DFT results

r2SCAN+D4 predicts that AuI4Li (P21/c, #14) has a m*_DOS,e of 1.17 m₀, a smallest splitting between the lowest and next conduction bands near the conduction band minimum of 0.54 eV, an electron effective mass in the lightest direction of 0.49 m₀, a heaviest principal electron mass of 3.05 m₀, an energy separation to the next conduction band at the CBM of 0.74 eV and a DOS effective mass md* for holes of 4.37 m₀.
DFT-r2SCAN predicts that lithium gallate (I41/amd, #141) has a m*_DOS,e of 0.361 m₀, an electron effective mass in the lightest direction of 0.354 m₀, a heaviest principal electron mass of 0.392 m₀, an energy separation to the next conduction band at the CBM of 2.63 eV, a DOS effective mass md* for holes of 5.484 m₀ and a hole effective mass in the lightest direction of 1.339 m₀.
r2SCAN+rVV10 predicts that AcKSe4Si (P21, #4) has a m*_DOS,e of 1.20 m₀, an electron effective mass in the lightest direction of 0.48 m₀, a heaviest principal electron mass of 4.45 m₀, an energy separation to the next conduction band at the CBM of 0.49 eV, a DOS effective mass md* for holes of 2.61 m₀ and a hole effective mass in the lightest direction of 0.22 m₀.
r2SCAN+D4 predicts that 2H-tungsten ditelluride has a m*_DOS,e of 1.74 m₀, a smallest splitting between the lowest and next conduction bands near the conduction band minimum of 0.00 eV, an electron effective mass in the lightest direction of 0.44 m₀, a heaviest principal electron mass of 0.57 m₀, an energy separation to the next conduction band at the CBM of 0.67 eV and a DOS effective mass md* for holes of 1.13 m₀.
DFT-r2SCAN gives tetragonal scheelite BiVO4 (I41/a) a m*_DOS,e of 4.50 m₀, an electron effective mass in the lightest direction of 0.96 m₀, a heaviest principal electron mass of 8.22 m₀, an energy separation to the next conduction band at the CBM of 0.56 eV, a DOS effective mass md* for holes of 4.51 m₀ and a hole effective mass in the lightest direction of 1.13 m₀.
DFT-r2SCAN predicts that SnI2 (C2/m) has a m*_DOS,e of 0.80 m₀, an electron effective mass in the lightest direction of 0.12 m₀, a heaviest principal electron mass of 3.38 m₀, an energy separation to the next conduction band at the CBM of 0.88 eV, a DOS effective mass md* for holes of 1.10 m₀ and a hole effective mass in the lightest direction of 0.33 m₀.
DFT-r2SCAN predicts that Li2NaSb3Zn3 (P3m1, #156) has a m*_DOS,e of 0.52 m₀, an electron effective mass in the lightest direction of 0.14 m₀, a heaviest principal electron mass of 0.17 m₀, an energy separation to the next conduction band at the CBM of 0.54 eV, a DOS effective mass md* for holes of 1.07 m₀ and a hole effective mass in the lightest direction of 0.23 m₀.
r2SCAN+rVV10 predicts that Tl2ZnS4 (P21/m) has a m*_DOS,e of 0.12 m₀, an electron effective mass in the lightest direction of 0.12 m₀, a heaviest principal electron mass of 0.15 m₀, an energy separation to the next conduction band at the CBM of 0.79 eV, a DOS effective mass md* for holes of 3.23 m₀ and a hole effective mass in the lightest direction of 0.66 m₀.
r2SCAN+rVV10 gives As2Cd2Sr (P-3m1, #164) a m*_DOS,e of 0.09 m₀, an electron effective mass in the lightest direction of 0.07 m₀, a heaviest principal electron mass of 0.20 m₀, an energy separation to the next conduction band at the CBM of 0.26 eV, a DOS effective mass md* for holes of 0.69 m₀ and a hole effective mass in the lightest direction of 0.30 m₀.
r2SCAN+rVV10 gives Ag2I2TeZn (P63mc, #186) a m*_DOS,e of 0.15 m₀, an electron effective mass in the lightest direction of 0.14 m₀, a heaviest principal electron mass of 0.19 m₀, an energy separation to the next conduction band at the CBM of 0.44 eV, a DOS effective mass md* for holes of 1.58 m₀ and a hole effective mass in the lightest direction of 0.92 m₀.
r2SCAN+rVV10 predicts that zirconium triselenide (P21/m, #11) has a m*_DOS,e of 1.51 m₀, an electron effective mass in the lightest direction of 0.14 m₀, a heaviest principal electron mass of 7.30 m₀, an energy separation to the next conduction band at the CBM of 0.35 eV, a DOS effective mass md* for holes of 1.60 m₀ and a hole effective mass in the lightest direction of 0.25 m₀.
r2SCAN+rVV10 predicts that PtSe4SiTl2 (I4/mcm, #140) has a m*_DOS,e of 1.212 m₀, an electron effective mass in the lightest direction of 0.189 m₀, a heaviest principal electron mass of 0.973 m₀, an energy separation to the next conduction band at the CBM of 0.62 eV, a DOS effective mass md* for holes of 0.488 m₀ and a hole effective mass in the lightest direction of 0.358 m₀.
DFT-r2SCAN predicts that LiMnSb (F-43m, #216) has a m*_DOS,e of 0.86 m₀, an electron effective mass in the lightest direction of 0.85 m₀, a heaviest principal electron mass of 0.85 m₀, an energy separation to the next conduction band at the CBM of 0.39 eV, a DOS effective mass md* for holes of 1.48 m₀ and a hole effective mass in the lightest direction of 1.27 m₀.
r2SCAN+rVV10 gives Ag3CsSe2 (C2/m, #12) a m*_DOS,e of 0.19 m₀, an electron effective mass in the lightest direction of 0.21 m₀, a heaviest principal electron mass of 0.22 m₀, an energy separation to the next conduction band at the CBM of 1.31 eV, a DOS effective mass md* for holes of 2.12 m₀ and a hole effective mass in the lightest direction of 0.25 m₀.
DFT-r2SCAN gives ilmenite-type magnesium metastannate a m*_DOS,e of 0.32 m₀, an electron effective mass in the lightest direction of 0.32 m₀, a heaviest principal electron mass of 0.34 m₀, an energy separation to the next conduction band at the CBM of 3.30 eV, a DOS effective mass md* for holes of 8.97 m₀ and a hole effective mass in the lightest direction of 2.45 m₀.
r2SCAN+rVV10 predicts that KSn2I4Br (I4/mcm) has a m*_DOS,e of 1.08 m₀, an electron effective mass in the lightest direction of 0.35 m₀, a heaviest principal electron mass of 25.11 m₀, an energy separation to the next conduction band at the CBM of 0.11 eV, a DOS effective mass md* for holes of 3.56 m₀ and a hole effective mass in the lightest direction of 1.13 m₀.
r2SCAN+rVV10 predicts that Bi2PdRuTh2 (P-4m2, #115) has a m*_DOS,e of 0.12 m₀, an electron effective mass in the lightest direction of 0.13 m₀, a heaviest principal electron mass of 0.17 m₀, an energy separation to the next conduction band at the CBM of 0.40 eV, a DOS effective mass md* for holes of 0.99 m₀ and a hole effective mass in the lightest direction of 0.50 m₀.
DFT-r2SCAN gives Na2O6TeZr (P21/c, #14) a m*_DOS,e of 0.99 m₀, an electron effective mass in the lightest direction of 0.53 m₀, a heaviest principal electron mass of 0.56 m₀, an energy separation to the next conduction band at the CBM of 0.93 eV, a DOS effective mass md* for holes of 5.97 m₀ and a hole effective mass in the lightest direction of 3.65 m₀.
DFT-r2SCAN gives rhombohedral copper iodide (R-3m, #166) a m*_DOS,e of 0.25 m₀, an electron effective mass in the lightest direction of 0.19 m₀, a heaviest principal electron mass of 0.30 m₀, an energy separation to the next conduction band at the CBM of 1.47 eV, a DOS effective mass md* for holes of 3.42 m₀ and a hole effective mass in the lightest direction of 1.14 m₀. As measured, CuI (F-43m) has an electron mass of 0.33 m_e (from emission band temperature shift, exciton-electron collision emission) and a hole mass of 1.4 m_e (from emission band temperature shift, exciton-electron collision emission).
DFT-r2SCAN predicts that indium(I) chloride (Fm-3m, #225) has a m*_DOS,e of 0.80 m₀, a smallest principal electron effective mass from r2SCAN of 0.31 m₀, a heaviest principal electron mass of 0.31 m₀, an energy separation to the next conduction band at the CBM of 2.43 eV, a DOS effective mass md* for holes of 0.89 m₀ and a hole effective mass in the lightest direction of 0.36 m₀.
DFT-r2SCAN predicts that barium iron niobate (P4/mmm, #123) has a m*_DOS,e of 6.26 m₀, an electron effective mass in the lightest direction of 1.70 m₀, an energy separation to the next conduction band at the CBM of 0.30 eV, a DOS effective mass md* for holes of 3.60 m₀, a hole effective mass in the lightest direction of 0.41 m₀ and a largest principal effective mass of holes of 6.58 m₀.
r2SCAN+rVV10 gives Ag2CaP2Sr (P-3m1, #164) a m*_DOS,e of 2.617 m₀, an electron effective mass in the lightest direction of 0.45 m₀, a heaviest principal electron mass of 2.213 m₀, an energy separation to the next conduction band at the CBM of 0.33 eV, a DOS effective mass md* for holes of 0.366 m₀ and a hole effective mass in the lightest direction of 0.13 m₀.
DFT-r2SCAN gives PtGeSe (Pca21) a m*_DOS,e of 0.47 m₀, an electron effective mass in the lightest direction of 0.15 m₀, a heaviest principal electron mass of 0.25 m₀, an energy separation to the next conduction band at the CBM of 0.63 eV, a DOS effective mass md* for holes of 1.01 m₀ and a hole effective mass in the lightest direction of 0.25 m₀.
r2SCAN+D4 gives PoS2 (P-3m1, #164) a m*_DOS,e of 0.25 m₀, a smallest splitting between the lowest and next conduction bands near the conduction band minimum of 1.07 eV, an electron effective mass in the lightest direction of 0.14 m₀, a heaviest principal electron mass of 0.97 m₀, an energy separation to the next conduction band at the CBM of 1.14 eV and a DOS effective mass md* for holes of 1.07 m₀.
r2SCAN+D4 predicts that α-tungsten(VI) oxide (P4/nmm, #129) has a m*_DOS,e of 1.45 m₀, a smallest splitting between the lowest and next conduction bands near the conduction band minimum of 0.95 eV, an electron effective mass in the lightest direction of 0.19 m₀, an energy separation to the next conduction band at the CBM of 1.02 eV, a DOS effective mass md* for holes of 4.66 m₀ and a closest approach in energy of the top valence band to the next lower band around the VBM of 0.29 eV. In the lab, WO3 (P21/c) shows an electron mass of 0.9 m_e (298 K, approximate value).
r2SCAN+rVV10 predicts that Au3RbSe2 (P-3m1, #164) has a m*_DOS,e of 0.57 m₀, an electron effective mass in the lightest direction of 0.34 m₀, a heaviest principal electron mass of 0.47 m₀, an energy separation to the next conduction band at the CBM of 1.56 eV, a DOS effective mass md* for holes of 0.93 m₀ and a hole effective mass in the lightest direction of 0.39 m₀.
r2SCAN+rVV10 predicts that Cu2K2SnTe4 (Fmm2, #42) has a m*_DOS,e of 0.36 m₀, an electron effective mass in the lightest direction of 0.33 m₀, a heaviest principal electron mass of 0.46 m₀, an energy separation to the next conduction band at the CBM of 2.20 eV, a DOS effective mass md* for holes of 1.49 m₀ and a hole effective mass in the lightest direction of 0.33 m₀.
DFT-r2SCAN predicts that As2CaFeLi (P2/m, #10) has a m*_DOS,e of 2.62 m₀, an electron effective mass in the lightest direction of 1.13 m₀, a heaviest principal electron mass of 6.05 m₀, an energy separation to the next conduction band at the CBM of 0.46 eV, a DOS effective mass md* for holes of 0.84 m₀ and a hole effective mass in the lightest direction of 0.41 m₀.
r2SCAN+rVV10 gives AsBaFMn (P4/nmm, #129) a m*_DOS,e of 5.84 m₀, an electron effective mass in the lightest direction of 2.00 m₀, a heaviest principal electron mass of 12.96 m₀, an energy separation to the next conduction band at the CBM of 0.00 eV, a DOS effective mass md* for holes of 3.34 m₀ and a hole effective mass in the lightest direction of 0.48 m₀.
r2SCAN+rVV10 predicts that AlMnSi (Fdd2, #43) has a m*_DOS,e of 2.26 m₀, an electron effective mass in the lightest direction of 0.53 m₀, a heaviest principal electron mass of 2.76 m₀, an energy separation to the next conduction band at the CBM of 0.93 eV, a DOS effective mass md* for holes of 2.37 m₀ and a hole effective mass in the lightest direction of 1.13 m₀.
r2SCAN+rVV10 gives ClIN2Zr2 (C2/m, #12) a m*_DOS,e of 1.93 m₀, an electron effective mass in the lightest direction of 0.54 m₀, a heaviest principal electron mass of 13.54 m₀, an energy separation to the next conduction band at the CBM of 1.20 eV, a DOS effective mass md* for holes of 2.78 m₀ and a hole effective mass in the lightest direction of 0.42 m₀.
DFT-r2SCAN predicts that GaMg2O6Ta (R3, #146) has a m*_DOS,e of 1.73 m₀, an electron effective mass in the lightest direction of 0.77 m₀, a heaviest principal electron mass of 19.73 m₀, an energy separation to the next conduction band at the CBM of 1.05 eV, a DOS effective mass md* for holes of 3.47 m₀ and a hole effective mass in the lightest direction of 1.94 m₀.